Relaxed structures from a DFT study of these cases:
- (1,3-cyclohexadiene)(methylcyclopentadienyl)iridium adsorbed on methylated amorphous SiO2 (a model of SiOCH), with 2.8 Si-CH3 and 1.4 OH per nm²
- the reaction O-H* + Ir(MeCp)(chd) → O-Ir(MeCp)(chd·H)* (Ir(MeCp)(chd) = (1,3-cyclohexadiene)(methylcyclopentadienyl)iridium) on methylated amorphous SiO2 (a model of SiOCH), with 2.8 Si-CH3 and 1.4 OH per nm²
- the reaction O-H* + Ir(MeCp)(chd) → O-Ir(chd)* + MeCpH (Ir(MeCp)(chd) = (1,3-cyclohexadiene)(methylcyclopentadienyl)iridium) on methylated amorphous SiO2 (a model of SiOCH), with 2.8 Si-CH3 and 1.4 OH per nm²

They can include metastable forms and reference structures, such as a clean host or a free molecule. Learned potentials proposed many of the starting structures, and made any amorphous part.

A slab (C10H27IrO56Si29), relaxed in r2SCAN+rVV10 with the first 34 atoms held:
123
Lattice="12.0481 0 0 -0.1842 12.0409 0 0 0 32.5" pbc="T T F"
H 6.495 8.504 6
H 1.397 2.37 6.221
H 5.891 4.253 6.189
H 11.44 11.547 6.236
O 0.269 11.59 6.618
O 0.771 2.226 6.933
O 8.161 3.645 7.092
H 10.634 4.226 7.212
Si 6.606 3.958 7.436
Si 6.571 8.685 7.449
Si 0.771 0.764 7.654
O 7.192 10.182 7.744
H 2.94 4.14 7.884
Si 9.444 3.98 8.027
O 5.941 2.668 8.148
O 7.549 7.546 8.092
O 5.076 8.57 8.086
O 2.237 0.405 8.21
O 6.488 5.182 8.481
O 9.145 0.083 8.704
O 11.695 0.874 8.784
O 9.067 5.368 8.81
O 3.884 10.753 8.875
O 9.703 2.679 8.951
Si 7.654 6.183 8.968
Si 7.948 10.878 9
Si 3.326 0.06 9.346
Si 10.2 1.178 9.301
Si 4.285 9.267 9.312
O 8.806 9.659 9.647
O 2.968 8.441 9.835
O 6.863 11.426 10.101
O 5.329 9.28 10.562
O 2.308 11.819 10.685
Si 3.015 4.299 9.332
O 3.008 5.894 9.467
O 4.472 1.165 9.662
Si 5.367 2.515 9.671
O 4.385 3.748 9.989
O 1.807 3.601 10.16
O 7.305 6.465 10.515
Si 2.849 7.023 10.581
O 6.532 2.626 10.816
O 10.323 1.085 10.903
Si 9.207 9.481 11.212
O 1.41 6.792 11.296
O 11.728 3.255 11.539
O 10.684 10.029 11.479
O 4.138 7.029 11.58
Si 1.297 3.316 11.673
O 9.022 7.967 11.718
Si 7.096 11.466 11.713
Si 10.463 2.332 11.926
O 9.038 3.158 11.859
Si 7.677 7.091 11.95
Si 4.972 8.397 11.916
Si 7.581 2.412 12.039
Si 2.006 0.296 12.133
O 7.931 0.846 12.064
O 8.178 10.349 12.095
O 1.975 1.932 12.224
O 0.314 11.843 12.333
O 6.411 7.963 12.517
O 1.676 4.575 12.657
O 5.865 11.258 12.74
Si 1.151 6.125 12.759
Si 11.43 10.617 12.787
O 3.978 9.239 12.869
O 7.999 5.957 13.03
O 2.749 11.613 13.249
O 0.285 9.371 13.283
O 10.747 1.828 13.416
O 11.687 6.136 13.356
O 7.084 2.755 13.546
H 9.236 3.881 13.771
O 1.921 7.173 13.752
Si 3.354 10.274 13.95
O 10.391 11.246 13.873
Si 1.128 8.489 14.349
Si 5.973 11.238 14.403
Si 10.343 0.706 14.52
O 9.172 4.287 14.645
Si 8.493 5.773 14.572
H 7.064 9.105 14.71
H 8.281 10.376 14.713
O 8.784 0.999 14.846
O 6.229 0.72 14.922
Si 7.393 1.852 14.912
Si 11.282 6.501 14.931
O 9.692 6.824 14.948
O 2.271 9.496 14.886
O 4.533 10.712 14.943
C 7.278 10.12 15.046
H 3.646 1.227 15.28
H 6.221 5.456 15.423
O 0.043 7.873 15.378
H 2.279 3.299 15.732
C 7.086 6.048 15.721
H 6.799 7.101 15.694
O 11.233 0.889 15.83
H 11.494 4.177 15.757
H 0.869 5.174 16.127
C 11.825 5.165 16.073
H 7.253 10.135 16.138
C 3.1 1.373 16.202
Ir 1.036 0.951 16.312
C 2.342 2.551 16.52
C 7.225 2.76 16.497
H 6.307 3.348 16.524
H 8.072 3.404 16.709
H 7.342 5.8 16.752
H 3.066 11.349 16.902
C 2.881 0.304 17.107
H 11.45 5.35 17.083
H 7.155 2.004 17.284
C 2.3 3.081 17.936
H 1.503 3.822 18.011
C 1.943 0.625 18.146
H 3.239 3.604 18.155
H 1.358 11.823 18.705
C 2.048 1.923 18.913
H 1.119 2.082 19.463
H 2.844 1.838 19.662

A slab (C16H35IrO56Si29), relaxed in r2SCAN+rVV10 with the first 34 atoms held:
137
Lattice="12.0481 0 0 -0.1842 12.0409 0 0 0 32.5" pbc="T T F"
H 6.495 8.504 6
H 1.397 2.37 6.221
H 5.891 4.253 6.189
H 11.44 11.547 6.236
O 0.269 11.59 6.618
O 0.771 2.226 6.933
O 8.161 3.645 7.092
H 10.634 4.226 7.212
Si 6.606 3.958 7.436
Si 6.571 8.685 7.449
Si 0.771 0.764 7.654
O 7.192 10.182 7.744
H 2.94 4.14 7.884
Si 9.444 3.98 8.027
O 5.941 2.668 8.148
O 7.549 7.546 8.092
O 5.076 8.57 8.086
O 2.237 0.405 8.21
O 6.488 5.182 8.481
O 9.145 0.083 8.704
O 11.695 0.874 8.784
O 9.067 5.368 8.81
O 3.884 10.753 8.875
O 9.703 2.679 8.951
Si 7.654 6.183 8.968
Si 7.948 10.878 9
Si 3.326 0.06 9.346
Si 10.2 1.178 9.301
Si 4.285 9.267 9.312
O 8.806 9.659 9.647
O 2.968 8.441 9.835
O 6.863 11.426 10.101
O 5.329 9.28 10.562
O 2.308 11.819 10.685
Si 3.015 4.296 9.332
O 3.002 5.893 9.462
O 4.472 1.166 9.665
Si 5.37 2.516 9.672
O 4.385 3.748 9.989
O 1.807 3.602 10.166
O 7.3 6.467 10.512
Si 2.846 7.021 10.576
O 6.541 2.638 10.81
O 10.322 1.084 10.906
Si 9.196 9.486 11.217
O 1.407 6.788 11.294
O 11.729 3.239 11.549
O 10.668 10.04 11.494
O 4.136 7.022 11.574
Si 1.295 3.312 11.677
O 9.017 7.968 11.72
Si 7.088 11.47 11.713
O 9.049 3.145 11.899
Si 7.674 7.09 11.946
Si 4.971 8.389 11.909
Si 10.473 2.307 11.961
Si 7.58 2.414 12.043
Si 1.998 0.297 12.124
O 7.927 0.848 12.051
O 8.157 10.343 12.1
O 1.982 1.932 12.233
O 0.305 11.854 12.315
O 6.407 7.959 12.516
O 1.664 4.573 12.665
O 5.849 11.282 12.737
Si 1.142 6.125 12.757
Si 11.423 10.635 12.794
O 3.975 9.228 12.863
O 7.988 5.95 13.02
O 2.73 11.595 13.241
O 0.296 9.387 13.266
O 11.676 6.142 13.352
O 10.787 1.815 13.45
O 7.053 2.753 13.541
H 9.231 3.886 13.77
O 1.91 7.175 13.751
Si 3.351 10.261 13.94
O 10.418 11.261 13.902
Si 1.121 8.498 14.335
Si 5.956 11.253 14.4
Si 10.355 0.719 14.591
O 9.168 4.302 14.642
Si 8.478 5.78 14.563
H 7.08 9.122 14.582
O 8.757 0.994 14.779
H 8.264 10.409 14.789
O 6.209 0.724 14.949
Si 7.383 1.85 14.902
Si 11.257 6.527 14.916
O 9.667 6.85 14.928
O 2.269 9.493 14.888
O 4.517 10.717 14.935
C 7.246 10.106 15.023
H 2.801 0.611 15.19
H 1.294 2.818 15.267
H 6.207 5.465 15.418
O 0.026 7.895 15.362
C 7.074 6.057 15.714
H 6.789 7.111 15.684
H 11.368 4.239 15.849
O 11.088 0.897 15.957
C 2.481 1.118 16.081
C 1.733 2.334 16.128
H 0.824 5.164 16.091
C 11.78 5.217 16.093
H 7.139 10.017 16.106
H 10.418 10.519 16.175
C 7.252 2.759 16.493
H 6.348 3.368 16.535
H 8.118 3.384 16.695
H 7.331 5.81 16.744
H 11.467 5.484 17.105
H 10.604 9.156 17.236
C 10.602 10.25 17.214
H 3.25 10.752 17.231
Ir 0.617 0.759 17.274
H 7.178 2.003 17.279
C 2.766 0.733 17.433
C 1.597 2.769 17.472
H 0.744 10.037 17.487
H 9.54 0.83 17.595
H 8.517 10.574 17.692
C -0.081 10.721 17.672
H 1.089 3.654 17.814
H 4.467 11.876 17.82
C 3.406 11.616 17.875
C 9.496 10.775 18.131
C 2.2 1.757 18.29
C 9.822 0.22 18.455
C 11.239 0.53 18.887
H 3.179 11.341 18.906
C -0.005 11.53 18.854
H 9.545 10.217 19.073
H 9.144 0.483 19.275
H 2.272 1.773 19.369
H 0.799 11.455 19.579
H 11.351 1.286 19.66
